DFT results

Q: What does r²SCAN give for LaNiSi (I4₁md) (r2SCAN structure)?
A: The ρλ along the a axis at constant λ is 17.3 ×10⁻¹⁶ Ω m², the ρ₀λ product along c (constant mean free path approximation) is 33.3 ×10⁻¹⁶ Ω m² and the resistivity × mean free path (constant MFP, based on direction-averaged conductivity) is 20.6 ×10⁻¹⁶ Ω m².

Q: What does transition-state theory on rev-vdW-DF2//r2SCAN+rVV10 give for the reaction [C4H10O3P]H* + Hf(NEtMe)4 → [C4H10O3P]Hf(NEtMe)3* + HNEtMe (Hf(NEtMe)4 = tetrakis(ethylmethylamido)hafnium) at a full inhibitor layer of butylphosphonic acid (bound by BuPO3H2 → PC4H10O3* + ½ H2; 5.4 per nm²), less one molecule per cell, on bare W(110) (1.48 nm² cell, gas at 10 Pa) (remark: not checked against measurements; a higher saddle may lie on the way; an unconfirmed saddle; the reference layer relaxed to a lower form; with estimated vibrations)?
A: The Arrhenius activation energy referenced to the adsorbed state at 250 °C is 0.87 eV, the log10 of the forward rate constant from the adsorbed state (s⁻¹) at 250 °C is 1.0 and the log10 of the reactive sticking probability at 250 °C is -14.8.